PBE+D3(BJ) gives tetragonal LiOH (lithium hydroxide) [P4/nmm, no. 129] (biaxially strained by -1% in the (001) plane) a calculated E_g (direct) of 4.419 eV.
HSE06@PBE gives GaSe [P-6m2] (+2.4% uniaxial strain along [11-20]) a calculated E_g (direct) of 1.276 eV. In experiments on unstrained GaSe (ε, P-6m2), the smallest direct gap is 2.03 eV (single crystal, optical absorption).